Computed values

[DFT (r2SCAN)] Cu2NiSi [I-4m2]: energy relative to the most stable decomposition products = 70 meV atom⁻¹, density of states at the Fermi level = 0.39 per eV per atom
[DFT (PBEsol)] Nb2N3 [P-4m2], (0 0 1) facet: surface energy = 1.50 J/m²
[DFT (r2SCAN)] Li2BiSbO6 [P2/c]: volume = 11.5 Å³ per atom
[DFT (r2SCAN)] Mg3BeTe4 [Pmn21]: volume = 30.7 Å³ per atom
[DFT (r2SCAN)] Ba4As2Se [Pnma]: magnetic moment per atom = 0.00 Bohr magnetons per atom
[DFT (r2SCAN)] Pt6B [C2/c], (1 1 1) facet: electron work function = 5.51 eV
[r2SCAN+rVV10] Cu2MgSiTe4 [I-42m], (001) surface (remark: may be polar): surface energy = 1.00 J/m²
[the study of adsorption in HSE06 (starting from r2SCAN's structures)] Cu2Ni4(TeO6)(TeO3)2 [P21212], (1 0 0) facet: HSE06 adsorption energy of H2O = -0.37 eV
[DFT (r2SCAN)] Hf2Ru3In2 [I4/mmm]: enthalpy of formation = -0.52 eV atom⁻¹
[r2SCAN+D4] Ta3V3MoSe14 [R3]: shear elastic modulus = 24 GPa, modulus of elasticity in tension = 60 GPa
[hybrid DFT (HSE06)] tetragonal TlInTe2 [I4/mcm]: enthalpy of formation = -0.47 eV atom⁻¹
[DFT (r2SCAN)] Cu3CrS4 [P-43m]: volume = 19.5 Å³ per atom
[RPBE] InSb-IV [Cmcm], (0 1 0) facet: surface energy = 0.16 J/m²
[DFT (r2SCAN)] NdYB2N4 [P1], (010) surface: surface energy = 1.59 J/m²
[r2SCAN+rVV10] MgReCN [P63mc]: magnetic moment per atom = 0.00 Bohr magnetons per atom
[DFT (r2SCAN)] La2Pd6B [R-3m]: volume = 17.5 Å³ per atom